Relaxed structures from a DFT study of these cases:
- Fe on Ga's site with added H near the interface of Si3N4 on the polar faces of GaN
- Fe on Ga's site near the interface of Si3N4 on the polar faces of GaN

They can include metastable forms and reference structures, such as a clean host or a free molecule. Learned potentials proposed many of the starting structures, and made any amorphous part.

A periodic cell (FeGa74H22N146Si50, charge -1, net moment 1 μB), relaxed in r2SCAN:
293
Lattice="11.4786 0 0 -0.4415 11.4701 0 -0.2932 -0.2245 23.9293" pbc="T T T"
H 7.232 10.314 0.012
N 10.162 1.228 0.437
N 0.034 6.624 0.537
N 9.183 4.398 0.677
N 1.689 0.427 0.821
N 6.993 1.96 0.786
N 3.84 2.71 0.836
N 0.766 3.561 0.83
N 6.132 4.974 0.761
N 3.062 5.769 0.845
N 2.17 8.853 0.816
N 10.539 9.631 0.769
N 4.303 11.089 0.778
N 8.301 7.349 0.915
N 5.26 8.074 0.879
N 7.416 10.404 1
Ga 8.736 2.492 1.253
Ga 10.134 7.836 1.338
Ga 9.233 10.967 1.31
Ga 0.407 1.672 1.355
Ga 5.693 3.164 1.411
Ga 10.95 4.865 1.411
Ga 4.752 6.257 1.411
Ga 1.791 7.024 1.352
Ga 0.843 10.179 1.376
Ga 6.528 0.272 1.452
Ga 3.37 0.897 1.455
Ga 2.587 4.083 1.463
Ga 7.846 5.553 1.453
Ga 6.994 8.613 1.541
Ga 3.917 9.336 1.488
N 0.358 1.734 3.323
N 8.796 2.496 3.262
N 10.967 4.816 3.324
N 1.702 7.084 3.329
N 10.106 7.835 3.294
N 0.816 10.117 3.344
N 9.221 10.932 3.282
N 6.532 0.193 3.398
N 3.474 0.942 3.399
N 5.654 3.25 3.366
N 2.574 3.998 3.401
N 7.872 5.534 3.366
N 4.816 6.312 3.376
N 6.997 8.61 3.44
N 3.911 9.362 3.403
Ga 1.681 0.442 3.991
Ga 10.095 1.229 3.99
Ga 7.015 1.988 3.97
Ga 3.9 2.725 4.033
Ga 0.807 3.498 3.995
Ga 9.212 4.258 3.981
Ga 6.1 5.021 4.019
Ga 3.026 5.802 3.985
Ga -0.041 6.585 3.986
Ga 8.338 7.324 3.988
Ga 2.122 8.857 4.016
Ga 10.533 9.641 3.966
Ga 7.458 10.421 4.004
Ga 5.228 8.081 4.056
Ga 4.343 11.153 4.063
N 1.685 0.45 5.947
N 10.1 1.216 5.94
N 7.012 1.979 5.934
N 0.817 3.501 5.943
N 9.217 4.264 5.928
N 3.026 5.8 5.943
N -0.047 6.552 5.917
N 8.318 7.324 5.913
N 10.527 9.624 5.915
N 7.455 10.407 5.944
N 3.902 2.733 5.979
N 6.109 5.022 5.955
N 5.225 8.094 5.986
N 2.132 8.866 5.953
N 4.341 11.156 6.003
Ga 10.096 7.834 6.498
Ga 6.565 0.196 6.612
Ga 3.434 0.955 6.64
Ga 0.383 1.722 6.628
Ga 8.774 2.476 6.599
Ga 5.674 3.232 6.598
Ga 2.58 4.019 6.603
Ga 10.986 4.774 6.585
Ga 7.881 5.54 6.558
Ga 4.787 6.299 6.6
Ga 1.712 7.085 6.587
Ga 7.008 8.622 6.571
Ga 3.886 9.367 6.622
Ga 0.802 10.14 6.642
Ga 9.226 10.897 6.627
N 10.052 7.645 8.4
N 8.767 2.502 8.546
N 5.669 3.232 8.546
N 11.003 4.761 8.536
N 7.862 5.542 8.493
N 4.796 6.297 8.546
N 1.721 7.091 8.53
N 7.005 8.63 8.514
N 9.204 10.944 8.536
N 6.548 0.188 8.569
N 3.441 0.98 8.594
N 0.402 1.75 8.591
N 2.59 4.032 8.561
N 3.895 9.355 8.559
N 0.865 10.165 8.55
H 10.291 8.575 8.81
Ga 9.208 4.297 9.126
Ga -0.025 6.551 9.134
Ga 8.296 7.324 9.118
Ga 5.24 8.097 9.14
Ga 10.108 1.21 9.218
Ga 7.005 1.973 9.189
Ga 3.901 2.753 9.218
Ga 0.846 3.509 9.242
Ga 6.123 5.011 9.156
Ga 3.022 5.815 9.198
Ga 2.098 8.886 9.224
Ga 7.496 10.404 9.19
Ga 4.314 11.146 9.173
Ga 1.676 0.422 9.302
Fe 10.66 10.182 9.696
N 8.366 7.412 11.03
N 9.201 4.376 11.053
N 6.154 5.016 11.106
N 3.011 5.832 11.147
N -0.057 6.671 11.051
N 5.262 8.071 11.08
N 4.292 11.115 11.119
N 10.059 1.306 11.167
N 6.996 1.983 11.161
N 3.914 2.796 11.181
N 0.835 3.559 11.242
N 2.146 8.871 11.198
N 7.459 10.422 11.167
N 1.763 0.479 11.329
N 10.584 9.844 11.621
Ga 6.499 0.167 11.711
Ga 8.77 2.605 11.707
Ga 10.964 4.9 11.651
Ga 7.885 5.659 11.715
Ga 4.806 6.277 11.703
Ga 10.115 7.979 11.725
Ga 7.019 8.62 11.705
Ga 3.939 9.3 11.746
Ga 3.533 1.006 11.848
Ga 5.688 3.253 11.78
Ga 1.677 7.089 11.814
Ga 0.357 1.742 11.867
Ga 2.605 4.083 11.922
Ga 9.134 11.064 11.939
Ga 0.962 10.157 12.096
H 0.196 1.573 13.408
N 6.104 -0.034 13.539
H 3.955 1.205 13.484
N 8.925 2.97 13.568
N 10.799 5.202 13.589
N 8.075 5.784 13.637
N 5.01 6.115 13.602
N 9.999 7.799 13.636
N 6.993 8.287 13.596
N 1.407 7.144 13.746
N 2.952 4.279 13.803
N 4.072 8.682 13.752
N 5.584 3.167 13.851
N 9.006 0.028 13.972
H -0.013 4.53 13.996
N 1.625 9.835 14.01
H 6.552 3.398 14.1
Si 9.147 4.587 14.087
Si 8.408 7.423 14.149
H 4.276 9.624 14.123
Si 5.505 7.618 14.193
Si 4.563 4.656 14.347
Si -0.213 6.839 14.266
Si 5.513 1.311 14.511
H 0.441 2.665 14.453
Si 2.403 8.338 14.494
H 9.309 10.992 14.498
Si 6.94 11.197 14.633
Si 8.796 1.734 14.728
N 0.552 3.396 15.164
N 7.202 1.39 15.268
Si 2.176 3.903 15.267
Si 0.905 10.599 15.279
N 1.509 0.81 15.516
N 10.674 10.638 15.692
N 3.368 2.728 15.847
N 9.208 4.346 15.757
N 4.631 0.431 15.903
N 10.076 1.843 15.924
N 5.699 7.646 15.91
N 8.474 7.864 15.862
N 6.583 10.176 15.933
N -0.379 6.79 16.023
N 4.712 4.826 16.085
Si 10.61 3.463 16.176
N 2.81 8.035 16.186
Si -0.119 0.806 16.28
Si 3.014 1.168 16.286
H 9.061 5.137 16.369
N 1.957 5.249 16.404
Si 7.041 8.591 16.44
Si 9.811 7.587 16.898
Si 4.384 7.921 16.909
N 1.295 10.036 16.924
Si 5.261 10.86 16.915
H 6.399 2.028 17.034
Si 4.541 3.331 16.973
Si 3.456 5.387 17.202
Si 0.505 5.75 17.156
Si -0.361 10.201 17.313
N 4.255 9.567 17.547
N 11.074 4.207 17.619
Si 2.518 9.161 17.612
N 5.694 2.343 17.71
H 6.814 6.043 17.836
N 2.589 1.348 17.934
N 10.309 8.914 17.95
N -0.151 0.32 18.01
N 9.401 6.436 18.091
N 4.075 6.687 18.106
N 6.859 0.114 18.174
N 3.504 3.993 18.197
N 7.091 8.762 18.156
H 2.035 0.611 18.343
H 8.749 2.135 18.642
N 0.61 6.741 18.596
Si 7.93 5.989 18.793
Si 2.672 2.728 18.935
Si 7.374 10.354 18.881
Si 5.921 1.268 19.143
N 9.637 2.202 19.133
Si 10.063 3.882 19.053
N 8.355 4.423 19.333
N 2.114 8.839 19.347
Si 10.36 0.682 19.425
Si 10.57 6.507 19.374
N 8.98 10.666 19.512
Si 6.505 8.12 19.72
Si 10.113 9.291 19.651
Si 4.281 6.27 19.827
Si 1.609 7.26 19.949
N 4.979 -0.068 19.951
N 1.294 3.022 19.961
N 3.804 2.3 20.129
N 10.927 4.972 20.08
N 5.431 4.896 20.169
N 7.501 6.855 20.248
N 2.57 5.851 20.276
N 9.904 7.765 20.324
N 4.899 7.917 20.278
N 6.641 9.749 20.319
N 6.399 2.469 20.362
Si 7.116 4.033 20.433
N 2.145 0.311 20.511
Si 1.124 4.646 20.612
N -0.025 9.882 20.606
Si 1.722 10.056 20.589
Si 3.778 0.737 20.795
Si 4.896 3.362 20.754
Si 4.784 9.733 20.804
N 10.991 0.93 21.137
Si 1.132 1.592 21.052
H -0.383 10.699 21.118
Si 8.696 7.366 21.471
H 0.17 8.226 21.527
N 0.709 7.361 21.568
N 3.142 9.87 21.68
Si 7.263 10.091 21.917
N 8.365 0.282 22.145
N 7.366 4.294 22.171
N 0.775 4.823 22.32
N 8.207 8.742 22.318
N 4.52 3.631 22.412
N 9.547 6.02 22.361
N 5.533 10.144 22.404
H 7.567 0.817 22.511
N 4.082 0.934 22.471
Si 9.806 1.254 22.502
N 1.679 2.297 22.533
N 10.124 3.029 22.515
H 5.501 6.113 22.562
Si -0.161 6.231 22.65
Si 8.971 4.388 22.834
Si 5.789 4.715 22.943
Si 3.431 2.4 23.046
Si 0.384 3.346 23.041
Si 4.054 10.824 22.961
H 1.939 8.63 23.724
H 10.173 9.392 23.677
H 7.954 7.273 23.834
H 4.998 7.901 23.789

A periodic cell (FeGa74H22N146Si50, charge -1, net moment 1 μB), relaxed in r2SCAN:
293
Lattice="11.4786 0 0 -0.4415 11.4701 0 -0.2932 -0.2245 23.9293" pbc="T T T"
H 7.229 10.312 0.011
N 10.159 1.223 0.436
N 0.031 6.619 0.535
N 9.18 4.393 0.676
N 1.686 0.423 0.823
N 6.99 1.955 0.786
N 3.838 2.704 0.834
N 0.763 3.556 0.828
N 6.129 4.968 0.758
N 3.06 5.764 0.842
N 2.167 8.849 0.815
N 10.536 9.626 0.768
N 4.301 11.084 0.777
N 8.299 7.344 0.914
N 5.259 8.069 0.877
N 7.413 10.4 0.999
Ga 8.734 2.487 1.253
Ga 1.789 7.019 1.348
Ga 10.131 7.831 1.336
Ga 9.23 10.963 1.31
Ga 0.403 1.667 1.353
Ga 5.691 3.159 1.409
Ga 10.947 4.86 1.409
Ga 4.75 6.252 1.408
Ga 0.84 10.174 1.376
Ga 6.526 0.267 1.452
Ga 3.369 0.892 1.452
Ga 2.585 4.078 1.46
Ga 7.843 5.547 1.45
Ga 6.992 8.609 1.54
Ga 3.915 9.331 1.486
N 0.354 1.73 3.322
N 8.794 2.49 3.263
N 10.964 4.813 3.321
N 1.7 7.078 3.325
N 10.103 7.831 3.292
N 0.813 10.112 3.344
N 9.218 10.927 3.282
N 6.53 0.187 3.399
N 3.472 0.937 3.396
N 5.652 3.245 3.365
N 2.572 3.992 3.398
N 7.87 5.528 3.363
N 4.814 6.307 3.374
N 6.994 8.607 3.439
N 3.91 9.357 3.4
Ga 1.679 0.44 3.985
Ga 10.092 1.223 3.993
Ga 7.012 1.984 3.969
Ga 3.898 2.72 4.032
Ga 0.804 3.496 3.992
Ga 9.209 4.253 3.979
Ga 6.097 5.016 4.017
Ga 3.025 5.797 3.982
Ga -0.043 6.581 3.982
Ga 8.335 7.319 3.984
Ga 2.122 8.85 4.01
Ga 10.527 9.637 3.966
Ga 7.457 10.417 4.007
Ga 5.227 8.076 4.054
Ga 4.341 11.148 4.063
N 1.683 0.449 5.941
N 10.097 1.208 5.944
N 7.009 1.974 5.933
N 0.815 3.501 5.939
N 9.215 4.26 5.926
N 3.025 5.795 5.94
N -0.048 6.55 5.913
N 8.313 7.318 5.909
N 2.134 8.859 5.946
N 10.522 9.62 5.917
N 7.456 10.402 5.949
N 3.899 2.728 5.978
N 6.107 5.016 5.954
N 5.224 8.088 5.984
N 4.338 11.152 6.003
Ga 10.09 7.825 6.492
Ga 6.563 0.191 6.613
Ga 3.431 0.951 6.64
Ga 0.381 1.723 6.622
Ga 8.771 2.472 6.596
Ga 5.671 3.227 6.597
Ga 2.578 4.015 6.601
Ga 10.984 4.773 6.584
Ga 7.878 5.534 6.556
Ga 4.785 6.294 6.599
Ga 1.711 7.079 6.584
Ga 7.005 8.617 6.572
Ga 3.887 9.361 6.62
Ga 0.806 10.135 6.614
Ga 9.225 10.891 6.647
N 10.041 7.664 8.398
N 8.765 2.499 8.543
N 5.666 3.226 8.545
N 10.999 4.776 8.534
N 7.859 5.537 8.49
N 4.793 6.29 8.544
N 1.722 7.084 8.526
N 7.001 8.623 8.513
N 0.912 10.155 8.521
N 6.542 0.184 8.57
N 3.433 0.974 8.595
N 0.399 1.766 8.58
N 2.589 4.027 8.559
N 3.901 9.348 8.558
N 9.201 10.93 8.563
H 10.262 8.635 8.726
Ga 9.208 4.295 9.123
Ga -0.034 6.573 9.134
Ga 8.291 7.319 9.116
Ga 5.242 8.089 9.142
Ga 10.109 1.206 9.201
Ga 7.004 1.968 9.188
Ga 3.898 2.749 9.219
Ga 0.841 3.52 9.238
Ga 6.121 5.005 9.154
Ga 3.02 5.808 9.197
Ga 2.119 8.867 9.23
Ga 7.488 10.398 9.193
Ga 4.309 11.142 9.175
Ga 1.668 0.441 9.314
Fe 10.813 10.181 9.615
N 9.203 4.364 11.05
N 8.366 7.406 11.027
N 6.153 5.011 11.104
N 3.008 5.826 11.145
N -0.061 6.67 11.051
N 5.258 8.065 11.081
N 4.29 11.111 11.121
N 10.067 1.278 11.152
N 6.998 1.975 11.16
N 3.915 2.791 11.182
N 0.833 3.556 11.238
N 2.146 8.867 11.199
N 7.454 10.412 11.169
N 1.766 0.481 11.344
Ga 10.963 4.898 11.647
N 10.569 9.832 11.582
Ga 6.498 0.159 11.711
Ga 8.779 2.586 11.698
Ga 7.887 5.651 11.711
Ga 4.804 6.27 11.702
Ga 10.113 7.978 11.727
Ga 7.016 8.611 11.706
Ga 5.691 3.248 11.78
Ga 1.674 7.084 11.814
Ga 3.937 9.297 11.752
Ga 3.536 1.002 11.855
Ga 0.353 1.738 11.868
Ga 2.603 4.077 11.921
Ga 9.134 11.045 11.943
Ga 0.941 10.151 12.084
H 0.178 1.575 13.408
N 6.102 -0.043 13.538
H 3.967 1.207 13.494
N 8.931 2.958 13.56
N 10.798 5.195 13.585
N 8.075 5.774 13.633
N 5.006 6.108 13.601
N 9.996 7.793 13.638
N 6.99 8.277 13.596
N 1.405 7.135 13.745
N 5.585 3.164 13.85
N 2.95 4.271 13.802
N 4.069 8.677 13.753
N 9.003 0.019 13.973
H -0.013 4.524 13.993
N 1.616 9.826 14.005
H 6.552 3.394 14.102
Si 9.148 4.576 14.079
Si 8.406 7.414 14.148
H 4.273 9.617 14.127
Si 5.501 7.611 14.193
Si 4.561 4.649 14.346
Si -0.216 6.832 14.265
H 0.437 2.66 14.449
Si 5.506 1.304 14.507
Si 2.398 8.333 14.492
H 9.306 10.984 14.501
Si 6.937 11.191 14.634
Si 8.794 1.727 14.725
N 0.549 3.39 15.162
N 7.199 1.385 15.265
Si 2.174 3.895 15.266
Si 0.9 10.592 15.275
N 1.506 0.803 15.513
N 9.205 4.336 15.75
N 10.67 10.631 15.69
N 3.365 2.721 15.846
N 4.628 0.423 15.903
N 10.073 1.836 15.922
N 5.696 7.639 15.909
N 8.47 7.854 15.861
N 6.58 10.169 15.933
N -0.382 6.782 16.021
N 4.709 4.819 16.084
Si 10.607 3.455 16.173
N 2.806 8.029 16.185
Si -0.122 0.799 16.279
Si 3.011 1.16 16.284
H 9.053 5.128 16.36
N 1.955 5.242 16.403
Si 7.038 8.583 16.439
Si 9.808 7.579 16.897
Si 4.38 7.914 16.907
N 1.291 10.029 16.922
Si 5.258 10.852 16.915
H 6.396 2.02 17.032
Si 4.538 3.324 16.971
Si 3.453 5.379 17.201
Si 0.502 5.742 17.154
Si -0.364 10.194 17.311
N 4.251 9.56 17.547
N 11.07 4.2 17.617
Si 2.514 9.154 17.61
N 5.691 2.336 17.708
H 6.811 6.036 17.834
N 2.586 1.341 17.933
N 10.306 8.906 17.948
N -0.154 0.313 18.009
N 9.398 6.429 18.09
N 4.071 6.68 18.105
N 6.856 0.107 18.172
N 3.502 3.986 18.196
N 7.088 8.754 18.155
H 2.03 0.604 18.341
H 8.746 2.127 18.638
N 0.607 6.733 18.595
Si 7.927 5.982 18.791
Si 2.669 2.721 18.933
Si 7.371 10.347 18.88
Si 5.919 1.261 19.142
N 9.634 2.195 19.131
Si 10.059 3.875 19.051
N 8.352 4.416 19.332
N 2.11 8.833 19.345
Si 10.357 0.675 19.423
Si 10.567 6.5 19.373
N 8.977 10.659 19.511
Si 10.11 9.284 19.649
Si 6.502 8.113 19.718
Si 4.278 6.263 19.825
N 4.977 -0.075 19.95
Si 1.606 7.253 19.947
N 1.291 3.015 19.96
N 3.801 2.293 20.128
N 10.924 4.965 20.078
N 5.428 4.889 20.167
N 7.498 6.848 20.247
N 2.567 5.844 20.275
N 9.901 7.758 20.322
N 4.896 7.91 20.277
N 6.638 9.742 20.317
N 6.395 2.462 20.36
Si 7.113 4.026 20.431
N 2.142 0.304 20.509
Si 1.121 4.639 20.61
N -0.028 9.876 20.605
Si 1.719 10.05 20.587
Si 3.775 0.731 20.793
Si 4.893 3.355 20.752
Si 4.781 9.727 20.802
N 10.988 0.923 21.136
Si 1.129 1.585 21.051
H -0.386 10.693 21.116
Si 8.693 7.359 21.469
H 0.167 8.22 21.526
N 0.706 7.355 21.566
N 3.139 9.864 21.679
Si 7.26 10.084 21.915
N 8.362 0.275 22.145
N 7.363 4.287 22.169
N 0.772 4.817 22.318
N 8.204 8.735 22.317
N 4.517 3.625 22.41
N 9.544 6.013 22.36
N 5.53 10.138 22.403
H 7.565 0.809 22.512
N 4.079 0.928 22.469
Si 9.803 1.248 22.501
N 1.677 2.29 22.531
N 10.121 3.022 22.514
H 5.499 6.107 22.56
Si -0.165 6.224 22.648
Si 8.968 4.382 22.832
Si 5.786 4.708 22.941
Si 3.428 2.394 23.044
Si 0.381 3.339 23.039
Si 4.052 10.818 22.959
H 1.935 8.627 23.722
H 10.17 9.388 23.676
H 7.951 7.269 23.833
H 4.997 7.896 23.787

A periodic cell (FeGa74H22N146Si50), relaxed in r2SCAN:
293
Lattice="11.4786 0 0 -0.4415 11.4701 0 -0.2932 -0.2245 23.9293" pbc="T T T"
H 7.216 10.313 0.015
N 10.153 1.237 0.437
N 0.028 6.634 0.542
N 9.178 4.411 0.683
N 1.678 0.437 0.83
N 6.983 1.974 0.786
N 3.832 2.719 0.836
N 0.756 3.572 0.833
N 6.126 4.987 0.761
N 2.159 8.861 0.826
N 10.53 9.641 0.774
N 4.294 11.095 0.778
N 3.05 5.782 0.861
N 8.297 7.36 0.918
N 5.254 8.083 0.885
N 7.405 10.411 1.002
Ga 8.727 2.508 1.242
Ga 0.397 1.684 1.35
Ga 10.127 7.845 1.341
Ga 9.221 10.978 1.303
Ga 6.517 0.284 1.439
Ga 3.363 0.906 1.449
Ga 5.684 3.179 1.405
Ga 10.945 4.881 1.417
Ga 4.745 6.267 1.41
Ga 1.777 7.035 1.365
Ga 0.833 10.188 1.377
Ga 2.577 4.091 1.461
Ga 7.839 5.567 1.456
Ga 6.989 8.618 1.545
Ga 3.908 9.343 1.489
N 0.349 1.752 3.323
N 8.782 2.521 3.256
N 10.96 4.843 3.337
N 10.098 7.856 3.302
N 9.205 10.95 3.282
N 6.515 0.21 3.389
N 3.462 0.956 3.398
N 5.644 3.27 3.365
N 2.563 4.009 3.403
N 7.867 5.561 3.375
N 4.807 6.324 3.379
N 1.684 7.097 3.35
N 6.99 8.617 3.448
N 3.898 9.37 3.407
N 0.805 10.131 3.351
Ga 1.669 0.459 3.979
Ga 10.081 1.256 3.965
Ga 7.002 2.006 3.953
Ga 3.892 2.74 4.025
Ga 0.795 3.518 3.993
Ga 9.202 4.28 3.977
Ga 6.096 5.039 4.017
Ga 3.018 5.813 3.978
Ga -0.062 6.614 4.017
Ga 8.344 7.347 4.011
Ga 2.11 8.87 4.02
Ga 10.518 9.658 3.959
Ga 7.434 10.435 3.98
Ga 4.329 11.165 4.05
Ga 5.219 8.09 4.052
N 1.672 0.468 5.949
N 10.08 1.257 5.921
N 6.997 1.997 5.924
N 0.801 3.522 5.949
N 9.208 4.293 5.928
N 3.018 5.808 5.941
N 10.503 9.673 5.918
N 7.419 10.424 5.924
N 3.894 2.746 5.976
N 6.113 5.042 5.96
N -0.078 6.601 5.965
N 8.338 7.362 5.952
N 5.216 8.103 5.987
N 2.112 8.886 5.969
N 4.323 11.166 5.993
Ga 9.178 10.947 6.53
Ga 6.538 0.22 6.588
Ga 3.427 0.969 6.62
Ga 0.366 1.741 6.611
Ga 8.751 2.513 6.576
Ga 5.665 3.253 6.588
Ga 2.57 4.028 6.596
Ga 10.973 4.803 6.587
Ga 7.882 5.572 6.564
Ga 4.779 6.306 6.596
Ga 1.709 7.089 6.589
Ga 10.095 7.913 6.611
Ga 6.995 8.637 6.566
Ga 3.88 9.376 6.608
Ga 0.777 10.165 6.615
N 8.743 2.529 8.529
N 5.66 3.245 8.541
N 10.997 4.785 8.541
N 7.89 5.593 8.502
N 4.799 6.287 8.544
N 1.748 7.057 8.527
N 7.002 8.635 8.513
N 9.069 11.042 8.463
N 6.513 0.209 8.551
N 3.418 0.959 8.578
N 0.378 1.726 8.587
N 2.578 4.008 8.555
N 10.144 7.931 8.554
N 3.901 9.351 8.55
N 0.809 10.135 8.57
H 9.783 10.365 8.796
Ga 9.204 4.32 9.128
Ga -0.028 6.583 9.144
Ga 8.365 7.389 9.123
Ga 5.245 8.078 9.139
Ga 10.074 1.271 9.185
Ga 6.985 1.987 9.181
Ga 3.893 2.741 9.213
Ga 0.836 3.507 9.239
Ga 6.14 5.024 9.153
Ga 3.032 5.781 9.198
Ga 2.158 8.829 9.229
Ga 7.393 10.408 9.179
Ga 4.297 11.143 9.175
Ga 1.672 0.424 9.286
Fe -0.384 9.194 9.652
N 8.356 7.37 11.041
N 10.067 1.238 11.121
N 9.203 4.333 11.054
N 6.149 4.98 11.106
N 3.016 5.791 11.146
N -0.048 6.598 11.074
N 5.264 8.04 11.076
N 7.434 10.391 11.143
N 4.286 11.092 11.112
N 6.997 1.958 11.152
N 3.902 2.752 11.169
N 0.836 3.507 11.239
N 2.18 8.826 11.204
N 1.724 0.415 11.274
N 10.586 9.727 11.374
Ga 6.484 0.155 11.714
Ga 8.776 2.556 11.698
Ga 10.967 4.837 11.665
Ga 7.876 5.615 11.716
Ga 4.806 6.247 11.706
Ga 7.013 8.584 11.705
Ga 5.673 3.215 11.772
Ga 1.688 7.04 11.822
Ga 10.093 7.851 11.763
Ga 3.962 9.28 11.761
Ga 9.141 10.988 11.84
Ga 3.498 0.962 11.86
Ga 0.353 1.694 11.853
Ga 2.609 4.043 11.924
Ga 0.982 10.102 12.074
H 3.772 1.115 13.443
H 0.194 1.508 13.39
N 6.106 -0.017 13.545
N 8.95 2.942 13.551
N 10.8 5.187 13.596
N 8.088 5.768 13.635
N 5.02 6.093 13.602
N 10.005 7.806 13.648
N 6.993 8.274 13.596
N 1.411 7.12 13.747
N 2.953 4.267 13.8
N 4.074 8.671 13.755
N 9.024 -0.01 13.934
N 5.581 3.126 13.862
H -0.012 4.521 14.018
N 1.593 9.808 13.983
H 6.553 3.373 14.085
Si 9.153 4.562 14.086
H 4.277 9.607 14.14
Si 8.404 7.408 14.159
Si 5.506 7.599 14.2
Si -0.206 6.821 14.277
Si 4.56 4.639 14.355
H 0.45 2.646 14.457
Si 2.401 8.32 14.492
H 9.324 10.957 14.47
Si 5.596 1.316 14.571
Si 6.962 11.164 14.619
Si 8.836 1.702 14.711
N 0.555 3.385 15.157
N 7.253 1.365 15.277
Si 2.178 3.894 15.269
Si 0.904 10.588 15.269
N 1.523 0.795 15.509
N 10.678 10.629 15.683
N 3.372 2.726 15.848
N 9.205 4.315 15.753
N 4.657 0.444 15.904
N 10.097 1.823 15.911
N 5.702 7.635 15.911
N 8.474 7.849 15.863
N 6.592 10.162 15.928
N -0.381 6.777 16.024
N 4.713 4.822 16.087
Si 10.615 3.446 16.178
N 2.812 8.027 16.179
Si -0.103 0.792 16.283
Si 3.024 1.165 16.282
H 9.046 5.105 16.365
N 1.956 5.243 16.399
Si 7.043 8.578 16.447
Si 9.811 7.574 16.904
Si 4.384 7.915 16.908
N 1.296 10.018 16.907
Si 5.275 10.854 16.92
Si 4.542 3.33 16.981
H 6.425 2.048 17.062
Si 3.452 5.383 17.203
Si 0.505 5.738 17.161
Si -0.358 10.187 17.307
N 4.255 9.565 17.535
N 11.076 4.197 17.618
Si 2.519 9.155 17.611
N 5.699 2.349 17.719
H 6.814 6.036 17.84
N 2.595 1.342 17.929
N 10.308 8.905 17.946
N -0.142 0.306 18.007
N 9.4 6.424 18.093
N 4.071 6.685 18.106
N 6.858 0.11 18.174
N 3.5 3.991 18.198
N 7.09 8.757 18.158
H 2.05 0.601 18.343
H 8.745 2.127 18.647
N 0.61 6.735 18.595
Si 7.929 5.981 18.798
Si 2.672 2.722 18.936
Si 7.375 10.351 18.884
N 9.642 2.194 19.121
Si 10.062 3.875 19.055
Si 5.918 1.265 19.152
N 8.356 4.415 19.338
N 2.112 8.839 19.343
Si 10.363 0.675 19.422
Si 10.569 6.501 19.378
N 8.981 10.662 19.507
Si 10.113 9.287 19.649
Si 6.504 8.116 19.724
Si 4.28 6.266 19.829
Si 1.609 7.258 19.949
N 4.978 -0.073 19.952
N 1.297 3.019 19.963
N 3.811 2.294 20.123
N 10.928 4.966 20.079
N 5.431 4.892 20.168
N 2.569 5.85 20.277
N 7.501 6.852 20.251
N 9.902 7.761 20.322
N 4.896 7.914 20.277
N 6.64 9.746 20.32
N 6.401 2.464 20.37
Si 7.116 4.028 20.439
N 2.142 0.312 20.509
Si 1.126 4.644 20.615
N -0.026 9.881 20.602
Si 1.719 10.057 20.587
Si 3.776 0.734 20.796
Si 4.896 3.359 20.757
Si 4.782 9.73 20.806
N 10.988 0.93 21.136
Si 1.129 1.591 21.055
H -0.386 10.695 21.118
Si 8.696 7.366 21.473
H 0.169 8.228 21.525
N 0.708 7.363 21.566
N 3.138 9.871 21.68
Si 7.261 10.09 21.919
N 8.361 0.283 22.142
N 7.362 4.298 22.175
N 0.774 4.827 22.323
N 8.207 8.742 22.321
N 4.515 3.634 22.413
N 9.547 6.023 22.363
N 5.529 10.144 22.407
H 7.559 0.823 22.49
N 4.076 0.937 22.472
Si 9.8 1.258 22.498
N 1.672 2.298 22.537
N 10.118 3.033 22.516
H 5.494 6.119 22.559
Si -0.162 6.235 22.651
Si 8.967 4.395 22.837
Si 5.784 4.722 22.941
Si 3.425 2.404 23.045
Si 0.377 3.35 23.041
Si 4.048 10.825 22.96
H 1.925 8.632 23.734
H 10.166 9.398 23.682
H 7.951 7.289 23.837
H 4.994 7.913 23.794
